Calculated properties

formula; space group; system; functional; result
ZrNiBi; F-43m; (110) surface, 8.8 Å film; GGA-PBEsol; density of states within about 0.2 eV of the Fermi level 0.542 states/eV per atom
ThSi2-type yttrium disilicide; I41/amd; Al substituting for Si, 1 out of 20; MACE-MPA-0 (machine-learned potential); substitution energy -0.23 eV
Mg2ScSn; P4/mmm; In substituting for Sn, 1 out of 8; r2SCAN meta-GGA; density of states within about 0.4 eV of the Fermi level 0.357 states/eV per atom
ordered RhAl0.5Ga0.5; P21; -; DFT-LDA; theoretical band gap 0.00 eV